First-principles data

r2SCAN run on TaNbCN (space group P4/mmm) finished: ΔHf = -0.9 eV per atom
PBE run on Li₂CdNb₂O₇ (lithium cadmium niobium oxide) (space group I4/mmm) (remark: doubtful) finished: orientationally averaged effective hole mass (harmonic average) = 2.254 m_e
EAM (force field) run on fluorite-type Al₂Cu, -0.5% biaxial strain in the (111) plane finished: elastic strain energy = 0.666 meV/atom, average in-plane stress (σxx + σyy)/2 (tensile > 0) = -1.403 GPa
PET-OMat-S (machine-learned potential) run on Co₃Pt₂Ni₃ intermetallic (space group P4mm) (remark: without LO-TO splitting) finished: highest optical phonon frequency at Γ = 239 cm-1